reaction Cu(hfac)2(g) + 7/3 Al(C2H5)3(g) → CuAl2(s) + 1/3 Al(C2H5)2(hfac)(g) + CF2CCHCCF(g) + 19/3 C2H4(g) + 10/3 CO(g) + 7 HF(g), hfac: hexafluoroacetylacetonate
functional: optB88-vdW//rev-vdW-DF2
remark: this method missed its lab check, putting depositions too far uphill
electronic energy change of the reaction, ΔE: 9.08 eV
Gibbs free energy change at 200 °C for gaseous reactants and products each at 1 bar: -2.44 eV
Gibbs free energy change at 300 °C for gaseous reactants and products each at 1 bar: -4.64 eV
Gibbs free energy change at 400 °C for gaseous reactants and products each at 1 bar: -6.82 eV

a shorted capacitor of polar (Pca21) Hf0.5Zr0.5O2 (001) on Ti-ended TiN(111) and under Ir(111), 8 cation planes thick, ordered alloy, rock-salt TiN and fcc Ir strained to fit the film, abrupt single-domain model, polarization counted from cubic fluorite, polarized toward the top interface, planes counted from the interface that the polarization points away from
functional: r2SCAN+rVV10
remark: not checked against measurements; the top electrode is strained by up to 6.9%
N(E_F) in cation plane 7: 0.0051 per eV per cation
N(E_F) in cation plane 8: 0.078 per eV per cation